Within r²SCAN, Sc₁₃Zr₃ (space group Amm2) is found to have a Zr–Zr nearest-neighbor distance of 3.12 angstrom, a distance between the nearest scandium and zirconium atoms of 3.18 angstrom and a Sc–Sc nearest-neighbor distance of 3.20 angstrom.

Within r²SCAN, Rb₂PtNpO₆ (space group I4/mmm) is found to have a distance between the nearest neptunium and oxygen atoms of 1.84 angstrom, a distance between the nearest platinum and oxygen atoms of 1.92 angstrom and a distance between the nearest rubidium and oxygen atoms of 2.96 angstrom.

EuPb₂Bi (space group P4/mmm) was studied in r²SCAN+rVV10, where its distance between the nearest europium and bismuth atoms equals 3.42 angstrom and its Pb–Pb nearest-neighbor distance equals 3.42 angstrom.

MnZn₅ (space group P4/mmm) was studied in r²SCAN, where its distance between the nearest manganese and zinc atoms equals 2.68 angstrom and its Zn–Zn nearest-neighbor distance equals 2.69 angstrom.

Within r²SCAN, SrRhZn₄ (space group Pmma) is found to have a distance between the nearest rhodium and zinc atoms of 2.44 angstrom and a distance between the nearest strontium and rhodium atoms of 2.96 angstrom.

Within r²SCAN, Mg₃AgAu₂ (space group P4/mmm) is found to have a distance between the nearest magnesium and gold atoms of 2.82 angstrom and a distance between the nearest magnesium and silver atoms of 2.87 angstrom.

BaMoO3(SeO3) (space group P21/c) was studied in r²SCAN, where its distance between the nearest selenium and oxygen atoms equals 1.70 angstrom, its distance between the nearest molybdenum and oxygen atoms equals 1.75 angstrom and its distance between the nearest barium and oxygen atoms equals 2.77 angstrom.

Ag₃AlF₈ (space group P1) was studied in r²SCAN, where its distance between the nearest aluminum and fluorine atoms equals 1.77 angstrom and its distance between the nearest silver and fluorine atoms equals 2.10 angstrom.

Ni₁₂AlB₅ (space group Immm) was studied in r²SCAN, where its B–B nearest-neighbor distance equals 1.78 angstrom, its distance between the nearest nickel and boron atoms equals 1.98 angstrom and its distance between the nearest nickel and aluminum atoms equals 2.39 angstrom.

Ce(AsO4)Br (space group C2/m) was studied in r²SCAN, where its distance between the nearest arsenic and oxygen atoms equals 1.67 angstrom, its distance between the nearest cerium and oxygen atoms equals 2.20 angstrom and its distance between the nearest cerium and bromine atoms equals 2.95 angstrom.

YTiB₄ (space group P6/mmm) was studied in r²SCAN, where its B–B nearest-neighbor distance equals 1.81 angstrom, its distance between the nearest titanium and boron atoms equals 2.40 angstrom and its distance between the nearest yttrium and boron atoms equals 2.71 angstrom.

PdPtSn (space group P6₃/mmc) was studied in r²SCAN, where its distance between the nearest platinum and tin atoms equals 2.62 angstrom and its Pd–Pd nearest-neighbor distance equals 2.86 angstrom.